Within DFT-PBEsol, SiGe (space group No. 44) is found to have an elastic Debye temperature of 387.3 K.

Within DFT-PBEsol, InGaN2 (space group P-4m2) (-2.4% uniaxial strain along [001]) is found to have an elastic Debye temperature of 463.9 K.

TaRuCo2 (space group No. 123) was studied in DFT-PBE, where its elastic Debye temperature equals 448.8 K.

TiWN (space group No. 156) was studied in DFT-r2SCAN, where its elastic Debye temperature equals 509.8 K.

BeMoO4 (space group No. 216) was studied in DFT-PBEsol, where its elastic Debye temperature equals 419.9 K.

α-NbPd3 was studied in DFT-PBEsol, where its elastic Debye temperature equals 391.9 K.

Within DFT (LDA), MoW2 (space group No. 139) is found to have an elastic Debye temperature of 398.2 K.

Within DFT-PBEsol, Si-II is found to have an elastic Debye temperature of 564.0 K. In the lab, Si (Fd-3m) shows a Debye temperature of 647 K.

TaVN2 (space group No. 25) was studied in DFT-PBEsol, where its elastic Debye temperature equals 736.8 K.

MoRu2Al (space group No. 225) was studied in DFT-PBEsol, where its elastic Debye temperature equals 437.3 K.

Within DFT-PBEsol, TiCu2Al (space group No. 99) is found to have an elastic Debye temperature of 385.1 K.

AlB2-type VB2 (space group No. 191) was studied in DFT-PBEsol, where its elastic Debye temperature equals 1163 K. In the lab, it shows a Debye temperature of 693 K (calorimetric, low temperature, acoustic modes only convention, low-temperature heat capacity).